First-principles data

Compound, Space group, Case, Theory, Remark, Result
Ni8CoFeMn10, No. 87, -, EV93, -, magnetic moment 2.26 μB/atom
orthorhombic SnTi3, -, "(110) surface plane, film 5.0 angstroms in thickness", HSEsol, -, WF 4.43 eV
FeMn3B4, No. 6, "chromium atom occupying an iron lattice site (Cr(Fe)), site fraction 1/4", r2SCAN, -, electronic density of states near the Fermi level (within about 0.4 eV) 0.306 states/eV per atom; electron spin polarization in an energy window around EF -1.70 %; net spin magnetic moment per cell 32.8 μ_B; maximum spin magnetic moment on a single atom 2.400 μ_B
Pb8S4Se3Te, No. 2, "neutral lead vacancy defect (Vac(Pb)) (site 3 of 4), 32-atom simulation cell", r2SCAN, -, average outward displacement of the defect's nearest neighbors 0.123 Å; largest displacement of a host atom 0.203 Å
Rb4K8Tl4SeCl15, Cm, -, r2SCAN, -, calculated max. energy gap near EF 3.187 eV; calculated gap between the highest occupied and lowest unoccupied levels 0.463 eV
Au2RhSc, No. 119, "palladium atom occupying a gold lattice site (Pd(Au)) (site 2 of 2), site fraction 1/16", vdW-DF3-opt2, doubtful: it includes the strain energy of another functional's geometry, energy of substitution -0.03 eV
Sr2CdPAs, Cmc21, "(110) surface, 12.6 Å film", HSE06, -, ionization energy 3.09 eV
Al3Ga4As4Sb3, No. 1, "carbon atom occupying an arsenic lattice site (C(As)) (site 3 of 4), site fraction 1/8", PBEsol, doubtful, energy of substitution 2.33 eV
CaCuIn, P-62m, "(10-10) surface, 19.1 Å film", HSE06, doubtful, electronic density of states near the Fermi level (within about 0.2 eV) 0.436 states/eV per atom
YCu4Al2, I4/mmm, -, PET-OMat-S (machine-learned potential), -, bulk modulus K 106 GPa
Zn5PtLa6, No. 65, "(100) surface plane, film 7.8 angstroms in thickness", vdW-DF3-opt1, -, WF 3.31 eV
PbCa2I6, No. 162, -, r2SCAN, doubtful: it includes the strain energy of another functional's geometry, enthalpy of formation -1.66 eV per atom
ZrHf3Pb2Ba2O12, No. 115, -, LDA, doubtful: it includes the strain energy of another functional's geometry, mixing enthalpy with respect to Fm-3m BaPbHf2O6 and Fm-3m BaPbZr2O6 0.047 meV atom⁻¹
gadolinium aluminate perovskite, No. 62, "(100) surface plane, film 5.3 angstroms in thickness", PBEsol+SOC, -, maximum spin magnetic moment on a single atom 6.734 μ_B; max. abs. orbital moment on a single atom 0.021 μ_B
potassium calcium chloride, No. 63, "bismuth atom occupying a calcium lattice site (Bi(Ca)), site fraction 1/6", SOGGA11, doubtful: it includes the strain energy of another functional's geometry, energy of substitution 5.53 eV
RuRh2Pd, P4/mmm, "(110) surface, 7.6 Å film", HSE06, doubtful: it includes the strain energy of another functional's geometry, surface energy σ 2.47 J m⁻²
CuV5, No. 65, "(010) surface plane, film 18.0 angstroms in thickness", HISS, -, calculated electronic band gap 0.00 eV
AlRbS2, No. 40, "(110) surface plane, film 5.2 angstroms in thickness", HSE06, -, ionization energy 5.87 eV
InPt5, No. 12, "(100) surface plane, film 9.2 angstroms in thickness", r²SCAN+SOC, -, electronic density of states near the Fermi level (within about 0.2 eV) 1.025 states/eV per atom
InGa5P2As4, Pmm2, -, DD-r²SCANH, -, calculated max. energy gap near EF 1.508 eV; calculated gap between the highest occupied and lowest unoccupied levels 1.508 eV
ZnCdTaN3, C2/m, -, r2SCAN, -, "mean clamped-ion dielectric constant 9.778; n_avg (long-wavelength limit, mean over directions) 3.127"
CoPt4, R-3m, -, r2SCAN, -, vt (polycrystal) 1.998 km/s; Debye temperature from elastic constants 274.1 K
V4CaO10, No. 6, "zirconium atom occupying a vanadium lattice site (Zr(V)) (site 1 of 4), site fraction 1/8", HSE12s, doubtful: the result may have an error that comes from the set-up or the analysis, net spin magnetic moment per cell 1 μ_B
RhMg2Si, No. 194, -, r2SCAN, -, average volume per atom 16.7 Å³ per atom